First-principles data

PbY2Si2Se8 (Cc); r2SCAN+rVV10; calculated band gap: 2.03 eV
Cu2SnTeSe2 (Cmc21); r2SCAN+rVV10; density: 5.98 g/cm³; energy above competing phases: 41 meV/atom; cohesive energy: 3.52 eV/atom